Computed values

SrCu2AsSb (space group P4/nmm) by HSEsol -> theoretical VBM–CBM gap 0.0 eV
LiAgGa2S4 (space group I-4, No. 82) by GGA-PBEsol -> atomic volume 20 Å³/atom
La3As2S (space group Immm, No. 71) by r²SCAN -> formation energy per atom -2.1 eV atom⁻¹
RhNi4(110) slab (space group I4/mmm, No. 139), film thickness 3.6 Å by GGA-PBEsol -> work function 5.1 eV
WMo3Se6Te2 (space group Pm, No. 6), neutral Se vacancy (V_Se) (site 4 of 6), cell size N_atoms = 24 by PBE0 -> theoretical width of the largest electronic gap close to EF 1.084 eV, theoretical electronic gap between occupied and empty levels 1.084 eV
Hf4S7Te (space group Pm, No. 6), Bi substituting for Te (Bi_Te), substitution level 1/4 by PET-MAD-S 1.6 (machine-learned potential) (remark: doubtful: it includes the strain energy of another functional's geometry) -> substitutional energy 1.8 eV
TiCoPtAl (space group I-4m2, No. 119) by GGA-PBEsol -> lattice parameter along the a axis 3.903 Å, c-axis lattice parameter 7.031 Å, density ρ 10.20 g/cm³, average distance from each atom to its closest neighbor 2.626 Å, average bond length from Ti to its 12 closest atoms 2.671 Å
Ti2WCo3Ge3 (space group Amm2, No. 38) by MACE-MPA-0 (machine-learned potential) -> formation energy per atom -0.4 eV atom⁻¹